DFT results

| compound | symmetry | system | experimental value | method | remark | result |
|---|---|---|---|---|---|---|
| rhombohedral ZnSe | R3m, no. 160 | - | ZnSe (F-43m): refractive index = 2.4 (mean value); ZnSe (phase not stated): electronic permittivity = 5.9 (optical dielectric constant) | GGA-PBEsol | doubtful | mean electronic relative permittivity 7.342; long-wavelength refractive index (mean over directions) 2.710 |
| orthorhombic BaPbHf₂O₆ | Imm2, no. 44 | - | - | GGA-PBEsol | - | mean electronic relative permittivity 5.386; long-wavelength refractive index (mean over directions) 2.321 |
| SrZrO3 | Pnma | +2% biaxial strain in the (001) plane | - | GAM | - | mean electronic relative permittivity 4.536; long-wavelength refractive index (mean over directions) 2.130 |
| rhombohedral YInSe₃ | R3c, no. 161 | - | - | GGA-PBEsol | doubtful | mean electronic relative permittivity 10.03; long-wavelength refractive index (mean over directions) 3.167 |
| trigonal Na₂LiRhH₆ | P3̄m1, no. 164 | - | - | r2SCAN+D3(BJ)-ATM | - | mean electronic relative permittivity 3.061; long-wavelength refractive index (mean over directions) 1.750; birefringence (extraordinary less ordinary index) 0.023 |
| cubic Rb₂LiInF₆ | Fm3̄m, no. 225 | - | - | LDA | - | mean electronic relative permittivity 2.320; long-wavelength refractive index (mean over directions) 1.523; birefringence (extraordinary less ordinary index) 0.000 |
| orthorhombic In₂Ga₄AlP₇ | Imm2, no. 44 | uniaxially strained by -1% along [100] | - | GGA-PBEsol | doubtful | mean electronic relative permittivity 10.48; long-wavelength refractive index (mean over directions) 3.237 |
| gamma-TaNO | - | - | - | r²SCAN | - | mean electronic relative permittivity 6.715; long-wavelength refractive index (mean over directions) 2.591 |
| CsAuPbTe2 | Cmme | - | - | GGA-PBEsol | doubtful | mean electronic relative permittivity 7.385; long-wavelength refractive index (mean over directions) 2.717 |
| orthorhombic KNaCa₂Cl₂Br₄ | Amm2, no. 38 | - | - | r2SCAN+D3(BJ) | - | mean electronic relative permittivity 2.889; long-wavelength refractive index (mean over directions) 1.700 |
| tetragonal AgGaGeO₄ | I4̄, no. 82 | - | - | r2SCAN+D3(BJ) | - | mean electronic relative permittivity 3.356; long-wavelength refractive index (mean over directions) 1.832 |
| LiGaS2 | I-42d | - | - | r²SCAN | - | mean electronic relative permittivity 4.569; long-wavelength refractive index (mean over directions) 2.138; birefringence (extraordinary less ordinary index) 0.063 |
| MgV2O6 | C2/m | - | - | PBEsol+U+D3(BJ)-ATM | - | mean electronic relative permittivity 4.047; long-wavelength refractive index (mean over directions) 2.012 |
| rhombohedral Ba₂TiSnS₆ | R3̄, no. 148 | - | - | GGA-PBEsol | doubtful | mean electronic relative permittivity 15.58; long-wavelength refractive index (mean over directions) 3.947 |
| hexagonal Fr₆O₂IBr | P6̄m2, no. 187 | - | - | r²SCAN | - | mean electronic relative permittivity 3.435; long-wavelength refractive index (mean over directions) 1.853 |
| cubic CdHe₂TiF₆ | Fm3̄m, no. 225 | - | - | EV93 | - | mean electronic relative permittivity 2.312; long-wavelength refractive index (mean over directions) 1.520; birefringence (extraordinary less ordinary index) 0.000 |
| cubic CsRbKIrBr₆ | F4̄3m, no. 216 | - | - | GGA-PBEsol | - | mean electronic relative permittivity 3.493; long-wavelength refractive index (mean over directions) 1.869; birefringence (extraordinary less ordinary index) 0.000 |
| tetragonal Li₂InAlS₄ | I4̄, no. 82 | - | - | r²SCAN | - | mean electronic relative permittivity 4.326; long-wavelength refractive index (mean over directions) 2.080; birefringence (extraordinary less ordinary index) 0.051 |
| monoclinic CsI₂ | C2/m, no. 12 | under biaxial strain of +2% in the (100) plane, other dimensions fixed | - | GGA-PBEsol | - | mean electronic relative permittivity 4.357; long-wavelength refractive index (mean over directions) 2.087 |
| monoclinic Rb₂AuCuSe₂ | C2/m, no. 12 | uniaxial strain ∥ [100]: +2%, transverse dimensions constant | - | r2SCAN+D3(BJ) | - | mean electronic relative permittivity 4.373; long-wavelength refractive index (mean over directions) 2.091 |
| monoclinic CsHgBrI₂ | P2₁/m, no. 11 | - | - | r²SCAN | - | mean electronic relative permittivity 3.501; long-wavelength refractive index (mean over directions) 1.871 |
| monoclinic ScSb₂S₄Br | C2/m, no. 12 | - | - | r²SCAN | - | mean electronic relative permittivity 8.243; long-wavelength refractive index (mean over directions) 2.871 |
| tetragonal ZnGa₂SnN₄ | I4̄2m, no. 121 | - | - | LDA | doubtful | mean electronic relative permittivity 7.265; long-wavelength refractive index (mean over directions) 2.695 |
| wurtz-stannite MgCu₂SiS₄ | - | +1% (001) biaxial strain | - | r2SCAN+D4 | - | mean electronic relative permittivity 5.991; long-wavelength refractive index (mean over directions) 2.448 |